r²SCAN run on orthorhombic Ca2Pt5Be4 in No. 69 finished: net magnetization = 0.00 μ_B/atom
r²SCAN run on monoclinic NiTi2Te4 in No. 12 finished: G = 35 GPa, Young's modulus = 85 GPa
r²SCAN run on Gd3MgO in Pm-3m finished: G = 40 GPa, Young's modulus = 100 GPa
r2SCAN+rVV10 run on cubic KZnF3 (100)/orthorhombic SrHfO3 (010) interface finished: ideal work of separation (W_sep) = 2.33 J m-2, shortest interfacial contact distance = 1.92 Å, interface dipole = 1.36 eV
r2SCAN with hybrid band edges run on a-Mg0.6Al0.4O1.2/4H-SiC gate stack (remark: a learned potential made the glass) finished: hole injection barrier = 2.84 eV
r2SCAN+rVV10 run on cubic NaCl (100)/orthorhombic Pb2OClF (010) interface finished: ideal work of separation (W_sep) = 0.274 J m-2, shortest interfacial contact distance = 2.67 Å, interface dipole = -0.357 eV
r2SCAN+rVV10 with HSE06 band edges run on tetragonal NbRu (111)/orthorhombic MoO3 (100) contact (remark: this method failed a lab check: a barrier's change between two metals on one substrate) finished: φBn = 0.179 eV, φBp = 3.02 eV
r2SCAN+rVV10 with HSE06 band edges run on Im-3m W(111) on Fm-3m CaF2(111) (remark: this method failed a lab check: a barrier's change between two metals on one substrate) finished: φBn = 3.32 eV, φBp = 6.17 eV
r2SCAN+rVV10 with HSE06 band edges run on Cmcm YGe3(021) on F-43m BeS(110) (remark: this method failed a lab check: a barrier's change between two metals on one substrate) finished: φBn = 1.55 eV, φBp = 2.53 eV
r²SCAN run on cubic Ti3WC in No. 221 finished: net magnetization = 0.00 μ_B/atom
r2SCAN+rVV10 with HSE06 band edges run on tetragonal TaMoN (001)/hexagonal BN (0001) contact (remark: this method failed a lab check: a barrier's change between two metals on one substrate) finished: φBn = 1.07 eV, φBp = 4.45 eV
r2SCAN+rVV10 run on cubic Si (110)/hexagonal AlN (11-20) interface finished: ideal work of separation (W_sep) = 2.36 J m-2, shortest interfacial contact distance = 1.80 Å, interface dipole = 1.53 eV
r2SCAN+rVV10 with HSE06 band edges run on cubic KI (100) on top of tetragonal Zr3GeO8 (001) finished: hole barrier from KI into Zr3GeO8 = 1.71 eV, electron barrier from Zr3GeO8 into KI = 0.709 eV
r²SCAN run on tetragonal YU2C3 in No. 139 finished: average volume per atom = 15.9 A^3/atom
r²SCAN run on Ag on an In2AsP (001) substrate finished: interfacial energy = 0.710 J m-2
r²SCAN run on trigonal Ti4Ta9V5Ge6C12 in No. 156 finished: G = 135 GPa, Young's modulus = 338 GPa